[DFT-r2SCAN] Ga5 O14 Sn1 Y3 (space group P321), 119Sn Mössbauer spectroscopy: δ_IS (Sn, rel. to CaSnO3 or SnO2) = 0.13 mm/s, Sn Mössbauer ΔE_Q = 0.43 mm/s, principal component of the electric field gradient at the tin site = -5.13 ×10²¹ V/m², quadrupole asymmetry parameter for tin = 0.00
[r²SCAN+rVV10] C15H13N3 (space group P-1): electron density-of-states effective mass = 7.2 m0, effective density of states in the conduction band at 300 K = 4.8e+20 per cm³, splitting between the lowest and second-lowest conduction bands = 0.01 eV, hole eff. mass = 36 m0, density of states effective mass of holes = 18 m0, N_v at 300 K = 1.9e+21 per cm³
[DFT-r2SCAN] RbLiZnSe2 (space group I-4m2): hull distance = 0.0 meV per atom, cohesive energy per atom = 3.03 eV atom⁻¹, mass per unit volume = 4.30 g cm⁻³
[DFT-r2SCAN] In3 Mg1 Pd3 (space group R-3m): mean atomic volume = 19.0 A^3/atom